Simulation summary

With r2SCAN, we obtain for TaNb4Zn in #123 a Bader volume averaged over Ta sites of 18.8 Å^3, a Bader volume averaged over Nb sites of 17.3 Å^3 and a Bader volume averaged over Zn sites of 15.9 Å^3. With r2SCAN+rVV10, we obtain for Ce3TiSb5 in #193 a Bader volume averaged over Ce sites of 21.8 Å^3, a Bader volume averaged over Ti sites of 12.1 Å^3 and a Bader volume averaged over Sb sites of 32.4 Å^3. Calculations on Nb6GeSb in #200 with r2SCAN yield a Bader volume averaged over Nb sites of 16.6 Å^3, a Bader volume averaged over Ge sites of 19.6 Å^3 and a Bader volume averaged over Sb sites of 22.7 Å^3. With r2SCAN, we obtain for ScPd7Ge2 in #139 a Bader volume averaged over Sc sites of 10.0 Å^3, a Bader volume averaged over Pd sites of 17.9 Å^3 and a Bader volume averaged over Ge sites of 12.9 Å^3. Calculations on CaSnS3 in #14 with r2SCAN+rVV10 yield a Bader volume averaged over Ca sites of 13.8 Å^3, a Bader volume averaged over Sn sites of 18.3 Å^3 and a Bader volume averaged over S sites of 32.5 Å^3. With r2SCAN+rVV10, we obtain for ZnIn2Cl4 in #4 a Bader volume averaged over Zn sites of 11.8 Å^3, a Bader volume averaged over In sites of 30.2 Å^3 and a Bader volume averaged over Cl sites of 30.2 Å^3. Calculations on Cs2CaCl4 in #139 with r2SCAN+rVV10 yield a Bader volume averaged over Cs sites of 39.4 Å^3, a Bader volume averaged over Ca sites of 12.5 Å^3 and a Bader volume averaged over Cl sites of 35.4 Å^3. With r2SCAN, we obtain for V4ZnInC2 in P-6m2 a Bader volume averaged over V sites of 9.9 Å^3, a Bader volume averaged over Zn sites of 17.8 Å^3, a Bader volume averaged over In sites of 21.1 Å^3 and a Bader volume averaged over C sites of 10.9 Å^3.